Calculated properties

cubic diamond (carbon), Ni_i, neutral; PBEsol (remark: from a small supercell, whose images affect the defect strongly); Ni self-force constant along the softest principal axis 10.8 eV/Å²; middle eigenvalue of the on-site force-constant matrix of Ni 52.5 eV/Å²; Ni self-force constant along the stiffest principal axis 52.5 eV/Å²
OH-terminated a-SiO2 (4.1 groups/nm²) following O–H* + Mo[NC(CH3)3]2[N(CH3)2]2(g) → O–Mo[NC(CH3)3]2[N(CH3)2]* + HN(CH3)2(g), H2 adsorbed, 1.45 nm² cell, gas at 10 Pa; transition-state theory on optB88-vdW//r2SCAN+rVV10 (remark: not checked against measurements; one patch of a glass that a learned potential made; the slab has a lower form); log₁₀ of the equilibrium fractional surface coverage of the undissociated molecule at 250 °C, reactions excluded -7.2
Σ19 (532)[-111] symmetric tilt grain boundary in fcc Ag; PBEsol (remark: not checked against measurements); W_sep 1.72 J m⁻²
surface reaction Ir(CH2CHCH2)(CO)2_ads → Ir(CO)2_ads + CH2CHCH2_ads at the Al/Ir-terminated (110) surface of IrAl; harmonic transition-state theory on RPBE//rev-vdW-DF2; log10(k_f/s⁻¹) at 200 °C 2.1; log10(k_f/s⁻¹) at 300 °C 4.1; log10(k_f/s⁻¹) at 400 °C 5.5; log10 of the reverse rate constant in s⁻¹ at 300 °C, per site at unit coverages 2.0
gas-phase AlH(CH3)2···Al(C2H5)3 adduct formed prior to ligand exchange to AlH(C2H5)(CH3) and Al(C2H5)2(CH3), singlet; ωB97X-D3(BJ); internuclear distance R(Al–C) for the longer bond formed on going from reactants to products 3.82 Å; aluminum–carbon Mayer bond order for the longer bond formed during the reaction 0.00
hcp Ru asymmetric 70° GB (10 -6 -4 1)/(8 -6 -2 -9) with interstitial O, site ranked 115 of 137 from the most stable by a learned potential, 0.99 solute atoms per nm²; r2SCAN + Landauer transport (remark: this method missed its lab check on pure metals' clean boundaries); segregation-induced change in GB specific resistance 0.068 fΩ m²; specific resistance 0.828 fΩ m²; mean reflection coefficient for electrons arriving from the (10 -6 -4 1) grain 53.9 %; mean reflection coefficient for electrons arriving from the (8 -6 -2 -9) grain 59.4 %; Landauer–Büttiker conductance per unit area 0.6842 ×10¹⁵ S/m²
B4 Zn0.67Mg0.33O with 6.25 uncompensated O vacancies per 100 O sites, stress-free, one quasi-random Zn32Mg16O45 cell, single domain; r2SCAN+rVV10 (remark: not checked against measurements); e33 1.37 C m⁻²; e31 -0.55 C m⁻²; e15 -0.38 C m⁻²; e31,f -1.29 C m⁻²
clean Si(111)-2×2 with adatoms, band of the antisymmetric deformation of BH3 bonded to Si (2 modes per cell) at the reacting site after the step B2H6(g) → BH3* + BH3(g) (at an adatom and the nearest rest atom (bare Si and bare Si)), 1.5 nm² cell; rev-vdW-DF2 (remark: not checked against measurements; the product may have lower forms); out-of-plane IR intensity per cell 0.0 km/mol
clean (100) surface of MgO, F atom (bonded to Mg of the surface; accepting an H bond from O) of reacted HF (split into F (on Mg) and H (on O)), coverage 0.71 per nm²; r2SCAN ΔSCF on r2SCAN+rVV10 geometries (remark: its lab check passed, but had no case like this; other products may be lower); F 1s core-level binding energy (CLBE, from the surface's pre-adsorption vacuum level, aligned to one measured peak) 687.92 eV
amorphous phase of TiO2, reaction Ti-O + H2 → Ti-H + H-O of one molecule with one Ti-O bond, at the bond with the lowest transition state found; rev-vdW-DF2 on r2SCAN+rVV10 geometries (remark: barely checked against measurements; a learned potential made the glass; probably about 0.2 eV too low, to judge by coupled cluster on molecules; the search is unsure in glasses with a metal; reducing the cations instead may be far more favourable; the attacked bond doesn't fully break; includes the molecule's move from another atom, where it may react more easily); activation energy relative to the molecule's lowest-energy state next to the bond 0.43 eV
isolated Be⁰–Se⁰ atom pair, lowest electronic state found, spin-unrestricted; scalar-relativistic r2SCAN; ⟨S²⟩ at 1.4 Å 0.00; ⟨S²⟩ at 1.5 Å 0.00; ⟨S²⟩ at 1.6 Å 0.00
monoclinic hafnium oxide (space group P2_1/c, No. 14), Fe_i, charge +3, spin 3/2, about Ci symmetry, nucleus: Fe with 4 O at 1.81 to 1.85 Å and 2 Hf at 2.58 to 2.59 Å, part of the defect and with the most spin; HSE06 (remark: transition-metal guests' couplings missed their lab check; the orbital term is left out, and may be large); ⁵⁷Fe hyperfine coupling constant A_1 (principal values A_1, A_2, A_3 in order of increasing magnitude) 2.82 MHz; principal value of A(⁵⁷Fe) with the middle absolute value -9.80 MHz; ⁵⁷Fe hyperfine A-tensor principal value (largest in magnitude) 11.2 MHz; core spin-polarisation part of the isotropic HFCC a_iso of ⁵⁷Fe -30.6 MHz
anatase TiO2 with 1 Ba for Ti and 2 F for O in 16 formula units, lowest arrangement found, stress-free, space group P-4m2, the ideal anatase cell's axes a ≤ b, single domain at 0 K and fixed strain; LDA (remark: the same calculation in r2SCAN+rVV10 missed its lab check); large-signal ε_r (E ∥ b, ±1 MV/cm) 43.7; induced dielectric polarization P_ind (E ∥ b, 1 MV/cm) 3.78 μC/cm²; energy-storage density W at E = 1 MV/cm (E ∥ b) 1.89 J/cm³
CuAl (space group C2/m), 0.2 at.% excess Al, cell with β = 125°; r2SCAN + dilute-defect thermodynamics (remark: this method missed its lab check on diffusion in compounds); apparent activation energy for a-axis diffusion by the Al vacancy mechanism at 300 °C, vacancy formation plus migration 2.24 eV; apparent activation energy for a-axis diffusion by the Cu vacancy mechanism at 300 °C, vacancy formation plus migration 1.62 eV; apparent activation energy of a-axis diffusion by the Al interstitial mechanism at 300 °C, including defect formation and migration 1.91 eV; apparent activation energy of a-axis diffusion by the Cu interstitial mechanism at 300 °C, including defect formation and migration 2.36 eV
beta-Si3N4 (space group P63/m), Mg on Si's site next to O on N's site, in its lowest form at each charge; DD-r2SCAN (remark: the supercell may bias an open shell's anisotropy; not checked against measurements); rate of change of formation energy with (001) in-plane biaxial tensile strain at charge 0 -226 meV/%; strain sensitivity of the defect formation energy under [100] uniaxial tensile stress, signed minimum over orientations (q = 0) -80 meV/%; highest slope of formation energy vs. tensile strain among defect orientations, uniaxial stress along [100], charge 0 -55 meV/%
180° DW on (10-10) in wurtzite-type Al0.833Sc0.083B0.083N, the zigzag inversion boundary IDB*, one random arrangement of 216 sites; HSE06 on r2SCAN+rVV10 geometries (remark: not checked against measurements; the walls aren't all flat); domain wall energy per unit area 242 mJ/m²; mean domain-wall motion barrier (rigid planar wall, one step) 503 mJ/m²
amorphous InGaZnO4 of low density (5.53 g/cm³), O atom (bonded to 2 Ga and 1 Zn; 2.88 Å from the defect) at an O vacancy holding two H (charge 0; as two H on metals; the missing O was bonded to 1 In and 2 Ga; nearest metals Ga at 1.6 Å, In at 2.2 Å, Ga at 2.5 Å, Zn at 2.9 Å and Ga at 3.6 Å); HSE06 on r2SCAN geometries (remark: such values missed their lab check; a learned potential made the glass); electric quadrupole coupling constant C_Q of the O-17 nucleus 5.03 MHz
magnesium- and tantalum-codoped wurtzite AlN, with 25% and 12.5% of cation sites occupied, respectively, stress-free, one quasi-random Al30Mg12Ta6N48 cell, uniform polarization reversal through the layered hexagonal structure; r2SCAN (remark: the same calculation in r2SCAN+rVV10 missed its lab check; real films switch at far lower fields); homogeneous-switching coercive field from the path's steepest slope, forward 14.4 MV/cm; intrinsic E_c from the steepest slope of the path (backward) 13.1 MV/cm
TiAlN2 (space group I4_1/amd, No. 141), Li_i migration, an ordered alloy; r2SCAN; QTAIM (Bader) net atomic charge of Li at the saddle point 0.79 e; m_Li at the TS 0.0 Bohr magnetons; relaxation volume at the saddle point 11.0 Å^3; d_min(Li-N) at the TS 1.72 Å; d_min(Li-Al) at the TS 1.86 Å; d_min(Li-Ti) at the TS 2.05 Å
clean Mo(110), bis(ethylcyclopentadienyl)ruthenium adsorbed on a full inhibitor layer of butylphosphonic acid (bound by BuPO3H2 → PC4H10O3* + ½ H2; 5.9 per nm²), less one molecule per cell,, 1.54 nm² cell, gas at 10 Pa; transition-state theory on r2SCAN+rVV10 (remark: not checked against measurements; the reference layer relaxed to a lower form; with estimated vibrations); log₁₀ of the equilibrium fractional surface coverage of the undissociated molecule at 250 °C, reactions excluded -8.8
amorphous Al2O3 with 7.2 OH/nm², reaction [C4H10O3P]* + Ru(tmm)(CO)3 → [C4H10O3P]Ru(tmm)(CO)2* + CO (Ru(tmm)(CO)3 = tricarbonyl(trimethylenemethane)ruthenium) at a full inhibitor layer of butylphosphonic acid (bound by BuPO3H2 + OH* → PC4H10O3* + H2O; 5.4 per nm²), 1.11 nm² cell; HSE06-D3(BJ)//r2SCAN+rVV10 (remark: not checked against measurements; from a constrained structure, not a true saddle; one patch of a glass that a learned potential made; the reference layer relaxed to a lower form; the slab has a lower form); saddle-point energy relative to the isolated reactants 3.37 eV; activation energy from the adsorbed state 3.90 eV
breakdown of surface-bound Al(CH3)2Cl to adsorbed Al(CH3)Cl and CH3 fragments on Al-terminated θ-CuAl2(001) precovered with 21.9 × 10¹⁴ Cu atoms/cm², 1.46 nm² cell; harmonic transition-state theory on RPBE//rev-vdW-DF2 (remark: the layer has a lower arrangement that the search missed; the barrier may be too high, as the path starts above the reactants' lowest state; the surface itself rearranges; counts from the reactant's rearranged layer; the top may be too high, as its layer is in a higher form than the reactant's; the layer is metastable; may be too fast, as any rise to the separated fragments isn't counted); log10 of the reaction probability per incident gas molecule at 300 °C -9.5
gaseous BiMe, name: methylbismuth; ωB97M-V//ωB97X-D3(BJ) (remark: may be wrong, to judge by measurements); adiabatic ionisation energy 7.40 eV
nitrogen incorporated in place of oxygen in an amorphous In-Zn-O network (In-to-Zn ratio of 2 to 1), mean over sites; HISS (remark: a learned potential made the glass; not checked against measurements, and a related check on crystals missed; a single hole may be bound too weakly); effective correlation energy U -0.06 eV
Cu on W's site in free-standing monolayer 2H-WS2; rev-vdW-DF2 (remark: such values missed their lab check); (0/+) charge transition level above the VBM 0.17 eV; (0/+) charge transition level below the CBM 1.69 eV; Fermi-level position of the +1/0 charge-state transition, with the vacuum level as zero -5.76 eV; (−/0) charge transition level above the VBM 1.33 eV; (−/0) charge transition level below the CBM 0.54 eV; Fermi-level position of the 0/-1 charge-state transition, with the vacuum level as zero -4.60 eV
subsurface interstitial N under the Al(111) surface, 2.0 N atoms/nm², most stable site up to 2.15 Å deep; rev-vdW-DF2; lowest of the three N normal-mode frequencies in a rigid host 523 cm-1; second lowest of the three N normal-mode frequencies in a rigid host 532 cm-1; highest of the three N normal-mode frequencies in a rigid host 548 cm-1
the aqueous cleavage of the Ta-N bond of TaO(OH)2-NHTaO(OH)2 (a cluster model of the oxidised surface of a nitride of Ta) by HF with H3O⁺, 3 further explicit waters, etchant at 1 mol/L, its parts already together, a path on which the metal first binds the new group; ωB97M-V/SMD//B3LYP-D4 (remark: this method missed its lab check; includes the metal's uptake of water; the metal may hold too few waters; forms with a further bridge, which can be much lower, were left out); ΔE_elec of the reactant complex vs. separated reactants -199.8 kJ mol⁻¹; electronic energy ΔE of transition state 1 (hydrogen transfer and Ta–F bond formation) referenced to the free reactants -189.7 kJ mol⁻¹; electronic energy ΔE of the intact-bond intermediate with a new non-aqua ligand on the metal, measured from the isolated reactants -265.8 kJ mol⁻¹; electronic energy of TS2 (Ta-N bond cleavage) relative to the separated reactants -206.3 kJ mol⁻¹; E_el(product complex) − E_el(separated reactants) -309.2 kJ mol⁻¹
CaCu5-type YCu5 (space group P6/mmm), averaged over orientations, single crystal with fully diffuse surfaces; RPBE + a Boltzmann size-effect model (remark: not checked against measurements; its bulk resistivity comes from a calculation that missed its lab check); resistivity of a 5 nm wide square wire at 295 K 34.7 μΩ·cm; resistivity of a 10 nm wide square wire at 295 K 22.7 μΩ·cm; resistivity of a 20 nm wide square wire at 295 K 16.7 μΩ·cm; resistivity of a 50 nm wide square wire at 295 K 13.2 μΩ·cm
gaseous GaH2, name: gallium dihydride; ωB97X-D3(BJ); stockholder (Hirshfeld) charge on Ga 0.25 e; Hirshfeld atomic charge of each H -0.13 e; Hirshfeld ρ_s(Ga) 0.80; Hirshfeld spin population per H atom 0.10
transfer of one oxygen atom from adsorbed MoO2Br to the Mo/N-terminated β-Mo2N(001) surface to leave adsorbed MoOBr; harmonic transition-state theory on rev-vdW-DF2 (remark: this method missed its lab check on barriers); log10(k_f/s⁻¹) at 200 °C 2.1; log10(k_f/s⁻¹) at 300 °C 4.0; log10(k_f/s⁻¹) at 400 °C 5.4; log10 of the reverse rate constant in s⁻¹ at 300 °C, per site at unit coverages 5.9
a parallel bilayer of WS2 on MoS2 in AbA CaC stacking, sites lettered from the bottom, anions in capitals, strained to a common lattice, in an applied vertical field D/ε0, positive upward, atoms held fixed; r2SCAN+rVV10 (remark: not checked against measurements); relative stacking energy at -2 V/nm (AbA BcB at the same field set to zero) 0.13 meV per unit cell; relative stacking energy at -1 V/nm (AbA BcB at the same field set to zero) -0.39 meV per unit cell; relative stacking energy at -0.4 V/nm (AbA BcB at the same field set to zero) -0.70 meV per unit cell; relative stacking energy at 0 V/nm (AbA BcB at the same field set to zero) -0.90 meV per unit cell; relative stacking energy at 0.4 V/nm (AbA BcB at the same field set to zero) -1.11 meV per unit cell; relative stacking energy at 1 V/nm (AbA BcB at the same field set to zero) -1.42 meV per unit cell
an O vacancy in amorphous Ga-Zn oxide (Ga:Zn = 1:1); HISS (remark: a learned potential made the glass; leaves out levels buried in the valence band); σ_sites of the occupied KS defect level, charge 0 0.40 eV